Computed values

## Ba₂Rh₅As₄ (Fmmm)
r2SCAN results
ρλ figure of merit along the worst transport axis: 39.4 ×10⁻¹⁶ Ω m²

## BiNi₄O₈ (R3̄)
r²SCAN+U results
ρλ figure of merit along the worst transport axis: 298 ×10⁻¹⁶ Ω m²

## cubic arsenic(III) oxide
r²SCAN + spin-orbit coupling results
VB spin splitting: 0.00 meV
VB spin-splitting coefficient α: 0.00 eV Å
energy separation of the spin-split conduction bands: 0.00 meV
linear spin-splitting coefficient of the conduction band: 0.00 eV Å

## Na3Tm2ScSe6 (C2/m)
r2SCAN results
m*_DOS (electrons): 1.5 m_0
electron effective density of states (Nc) at 300 K: 4.6e+19 cm^-3
energy difference between the first and second conduction bands: 0.29 eV
effective mass of a hole (m*h): 0.68 m_0
m*_DOS,h: 1.4 m_0
effective density of states in the valence band at 300 K: 4.3e+19 cm^-3